Simulation summary

When C$_{9}$H$_{8}$Cl$_{3}$NO$_{2}$ (P$\bar{1}$, no. 2) is calculated with r²SCAN+rVV10, the shortest H–N bond length is 1.01 Å, the shortest H–O bond length is 1.01 Å, the shortest C–H bond length is 1.08 Å, the shortest C–O bond length is 1.23 Å, the shortest C–N bond length is 1.37 Å and the nearest-neighbour C–C distance is 1.38 Å. We ran r²SCAN+rVV10 on Nb$_{2}$PtSe$_{4}$S$_{2}$ (C2/m, no. 12) and found that its shortest Pt–Se bond length is 2.45 Å and its shortest Nb–S bond length is 2.50 Å. We ran r²SCAN on HgZn(SeCN)$_{4}$ (I$\bar{4}$, no. 82) and found that its shortest C–N bond length is 1.16 Å, its shortest C–Se bond length is 1.79 Å, its shortest Zn–N bond length is 1.94 Å and its shortest Hg–Se bond length is 2.70 Å. We ran r²SCAN on Ca8PtN4 (F-43m) and found that its shortest Ca–N bond length is 2.45 Å and its shortest Ca–Pt bond length is 2.66 Å. We ran r²SCAN on Tm5Ge3C (P63/mcm) and found that its shortest Tm–C bond length is 2.42 Å and its shortest Tm–Ge bond length is 2.96 Å. When the calcium technetium iridium silicide CaTcIrSi$_{2}$ (I$\bar{4}$m2, no. 119) is calculated with r²SCAN, the shortest Ir–Si bond length is 2.39 Å, the shortest Tc–Si bond length is 2.39 Å and the shortest Ca–Tc bond length is 3.21 Å. When YbAl$_{2}$Si$_{2}$O$_{8}$ (P$\bar{3}$c1, no. 165) is calculated with r²SCAN, the shortest Si–O bond length is 1.58 Å, the shortest Al–O bond length is 1.70 Å and the shortest Yb–O bond length is 2.46 Å. When (CNS$_{3}$Br)(AsF$_{6}$) (P$\bar{1}$, no. 2) is calculated with r²SCAN+rVV10, the shortest C–N bond length is 1.28 Å, the shortest N–S bond length is 1.61 Å, the shortest As–F bond length is 1.73 Å, the shortest C–S bond length is 1.75 Å, the shortest C–Br bond length is 1.85 Å and the nearest-neighbour S–S distance is 2.04 Å. When the nickel rhodium germanide Ni$_{2}$RhGe (P2$_{1}$, no. 4) is calculated with r²SCAN, the shortest Ni–Ge bond length is 2.37 Å and the shortest Rh–Ge bond length is 2.48 Å. We ran r²SCAN on BaSrBr2F2 (P4mm) and found that its shortest Sr–F bond length is 2.54 Å, its shortest Ba–F bond length is 2.65 Å, its shortest Br–F bond length is 3.31 Å and its shortest Ba–Br bond length is 3.34 Å. We ran r²SCAN on Pd3Au2Ge (Cmmm) and found that its shortest Pd–Ge bond length is 2.59 Å and its shortest Pd–Au bond length is 2.71 Å. We ran r²SCAN on the Pt-In-Ga compound Pt$_{8}$InGa$_{2}$ (C2/m, no. 12) and found that its shortest Pt–Ga bond length is 2.53 Å and its shortest Pt–In bond length is 2.72 Å.